Simulation summary

| formula | space group | system | functional | remark | calculated widest band gap in the vicinity of the Fermi level [eV] | calculated E_LUMO − E_HOMO [eV] | experiment |
|---|---|---|---|---|---|---|---|
| TiMg2O4 | Pbam | - | HSE06 | - | 4.241 | 4.241 | - |
| Zn2HgS2Te | P3m1 | neutral S-on-Hg antisite, 24-site supercell | EV93 | doubtful: the moment doesn't fit the electron count, so bands are partly filled on this k-mesh | 1.074 | 0.000 | - |
| rock-salt GaN | Fm-3m | Co at the Ga position, Co doping level: 6.25% | HSE06 | - | 2.095 | 2.095 | undoped GaN (phase not stated): band gap 3.4 eV (direct, approximate) |
| SO3 | P21/c | Sb at the S position, 1 in every 8 substituted | MS0 | - | 2.239 | 0.988 | - |
| LaScFe2O6 | R3 | neutral Sc-on-Fe antisite (site 1 of 2), 40-atom cell | r2SCAN+rVV10 | - | 0.623 | 0.623 | - |
| Zn6BeS4Te3 | Cm | Cu at the Zn position (site 3 of 6), 1 in every 12 substituted | r2SCAN+D4 | - | 1.295 | 0.000 | - |
| SrAs | P-6m2 | - | HLE17 | - | 0.379 | 0.379 | - |
| BiCa2SbO6 | R3 | - | r2SCAN0 | - | 4.662 | 4.662 | - |